At the r2SCAN level, W segregated at the fcc Cu Σ5 (310)[001] symmetric tilt GB (dopant on Cu site, 4.95 dopant atoms/nm²) shows a shortest W-Cu distance of 2.63 Å, a Bader charge of the W solute of 0.72 e and an expansion normal to the boundary, relative to the clean one of 0.10 Å.